Calculated properties

[AM05] orthorhombic Mg3AuAg2Y3 [Amm2, No. 38] (remark: doubtful: it includes the strain energy of another functional's geometry): mixing energy relative to YAgMg and YAuMg in the P-62m structure = 0.116 meV per atom